DFT results

Calculations on a neutral Cs vacancy in Cs2ZnSi in Cmcm (32-atom cell, from the pure elements) with r2SCAN meta-GGA yield a defect formation energy of 0.86 eV.
With revTPSS, we obtain for a neutral Se-on-Sn antisite (next to 6 Se) in Hf2Sn2S3Se5 in P3m1 (36-atom cell, from the pure elements) (remark: doubtful: it includes the strain energy of another functional's geometry) a defect formation energy of 1.71 eV.